DFT results

Within PBEsol+SOC, Hf₃V (Fm3̄m) is found to have a net magnetic moment μ of 0.38 Bohr magnetons per atom.
The (101̄0) face of MnIr₃Al₂ (P3̄m1) (14.7 Å film) was studied in HSE06, where its net magnetic moment μ equals 0.74 Bohr magnetons per atom.